Calculated properties

When Pd3Rh (space group Pm-3m) is calculated with r2SCAN meta-GGA (remark: doubtful: it includes the strain energy of another functional's geometry), the ΔH_mix from the Fm-3m end members Pd and Rh is 81.81 meV per atom.